DFT results

Within PET-MAD-S 1.6 (machine-learned potential), CuAsN2 [P1] is found to have a Hill shear modulus of 47.72 GPa, a Young's modulus E in the Hill approximation of 126.1 GPa, a maximum phonon frequency at Γ (simulation cell) of 981.5 cm-1, an energy relative to the I-42d ordering of 194.9 meV/atom, a Poisson's ratio (Hill) of 0.321 and a polycrystalline longitudinal sound velocity of 5.530 km/s. Cd5Zn2Se3Te4 [R3m] was studied in GGA-PBEsol, where its Hill shear modulus equals 16.79 GPa, its Young's modulus E in the Hill approximation equals 45.09 GPa, its elastic stiffness constant C11 equals 74.23 GPa, its elastic stiffness constant C12 equals 35.75 GPa and its elastic stiffness constant C13 equals 32.47 GPa. Cs4Au2PSb [Amm2] was studied in PET-OMat-S+D3(BJ) (machine-learned potential), where its Hill shear modulus equals 5.70 GPa, its Young's modulus E in the Hill approximation equals 15.18 GPa, its Poisson's ratio (Hill) equals 0.331, its polycrystalline longitudinal sound velocity equals 1.947 km/s, its transverse elastic wave velocity in the polycrystal equals 0.979 km/s and its Debye characteristic temperature from elastic data equals 97.56 K. Ta6AgAu [Pm-3] was studied in PET-MAD-S 1.6 (machine-learned potential), where its Hill shear modulus equals 55.67 GPa, its Young's modulus E in the Hill approximation equals 150.7 GPa, its elastic stiffness constant C11 equals 305.4 GPa, its elastic stiffness constant C12 equals 104.3 GPa, its elastic stiffness constant C44 equals 36.64 GPa and its Poisson's ratio (Hill) equals 0.353. Within PET-OMat-S (machine-learned potential), MnFe2Si3 [Cmmm] (on the lattice of MnFe2Ge3) is found to have a Hill shear modulus of 72.73 GPa, a Young's modulus E in the Hill approximation of 179.3 GPa, a Poisson's ratio (Hill) of 0.233, a polycrystalline longitudinal sound velocity of 6.649 km/s, a transverse elastic wave velocity in the polycrystal of 3.923 km/s and a Debye characteristic temperature from elastic data of 528.4 K. Within EAM (force field), Co3Fe [P63/mmc] is found to have a Hill shear modulus of 52.63 GPa, a Young's modulus E in the Hill approximation of 143.2 GPa, an elastic stiffness constant C11 of 230.4 GPa, an elastic stiffness constant C12 of 161.3 GPa, an elastic stiffness constant C13 of 107.0 GPa and an elastic stiffness constant C33 of 334.2 GPa. Within PET-MAD-S 1.6 (machine-learned potential), Ga3AlPBi3 [Pmm2] is found to have a Hill shear modulus of 29.11 GPa, a Young's modulus E in the Hill approximation of 72.92 GPa, a Poisson's ratio (Hill) of 0.253, a polycrystalline longitudinal sound velocity of 3.694 km/s, a transverse elastic wave velocity in the polycrystal of 2.126 km/s and a Debye characteristic temperature from elastic data of 229.3 K. Within MACE-MPA-0 (machine-learned potential), YOs2GeP [I4mm] is found to have a Hill shear modulus of 67.58 GPa, a Young's modulus E in the Hill approximation of 177.5 GPa, an elastic stiffness constant C11 of 268.0 GPa, an elastic stiffness constant C12 of 90.91 GPa, an elastic stiffness constant C13 of 118.8 GPa and an elastic stiffness constant C33 of 233.9 GPa. Within MACE-MPA-0 (machine-learned potential), Ag2CuPS4 [Aem2] is found to have a Hill shear modulus of 16.86 GPa, a Young's modulus E in the Hill approximation of 45.95 GPa, a maximum phonon frequency at Γ (simulation cell) of 465.0 cm-1, an energy relative to the I-4 ordering of -0.344 meV/atom, a Poisson's ratio (Hill) of 0.363 and a polycrystalline longitudinal sound velocity of 4.197 km/s. Within PET-OMat-S (machine-learned potential), WMoIrCu [Pmm2] is found to have a Hill shear modulus of 93.82 GPa, a Young's modulus E in the Hill approximation of 250.9 GPa, a Poisson's ratio (Hill) of 0.337, a polycrystalline longitudinal sound velocity of 5.001 km/s, a transverse elastic wave velocity in the polycrystal of 2.479 km/s and a Debye characteristic temperature from elastic data of 339.2 K. Within PET-OMAD-S (machine-learned potential), SrLaAgSe3 [C2/m] is found to have a Hill shear modulus of 16.98 GPa, a Young's modulus E in the Hill approximation of 44.63 GPa, a Poisson's ratio (Hill) of 0.314, a polycrystalline longitudinal sound velocity of 3.285 km/s, a transverse elastic wave velocity in the polycrystal of 1.711 km/s and a Debye characteristic temperature from elastic data of 189.4 K. Within MACE-MPA-0+D3(BJ) (machine-learned potential), Ca2HgO2Br2 [C2/m] is found to have a Hill shear modulus of 14.03 GPa, a Young's modulus E in the Hill approximation of 38.45 GPa, a Poisson's ratio (Hill) of 0.370, a polycrystalline longitudinal sound velocity of 3.576 km/s, a transverse elastic wave velocity in the polycrystal of 1.623 km/s and a Debye characteristic temperature from elastic data of 197.3 K. Hf3Co3GeSi2 [P-6] was studied in PET-OMat-S (machine-learned potential), where its Hill shear modulus equals 87.19 GPa, its Young's modulus E in the Hill approximation equals 224.0 GPa, its elastic stiffness constant C11 equals 259.4 GPa, its elastic stiffness constant C12 equals 112.8 GPa, its elastic stiffness constant C13 equals 136.0 GPa and its elastic stiffness constant C33 equals 276.7 GPa. Bi2Se2Te [R3m] was studied in GFN1-xTB (tight binding), where its Hill shear modulus equals 14.52 GPa, its Young's modulus E in the Hill approximation equals 39.67 GPa, its total energy with respect to the Pm structure equals -8.24 meV/atom and its Poisson's ratio (Hill) equals 0.366. Within MACE-MPA-0 (machine-learned potential), Fe2Co2Al7 [C2/m] is found to have a Hill shear modulus of 68.46 GPa, a Young's modulus E in the Hill approximation of 175.5 GPa, a Poisson's ratio (Hill) of 0.282, a polycrystalline longitudinal sound velocity of 6.850 km/s, a transverse elastic wave velocity in the polycrystal of 3.776 km/s and a Debye characteristic temperature from elastic data of 530.7 K. In6NP4As [P3m1] was studied in GGA-PBEsol, where its Hill shear modulus equals 29.04 GPa, its Young's modulus E in the Hill approximation equals 76.33 GPa, its elastic stiffness constant C11 equals 109.8 GPa, its elastic stiffness constant C12 equals 48.68 GPa, its elastic stiffness constant C13 equals 42.00 GPa and its elastic stiffness constant C33 equals 131.6 GPa.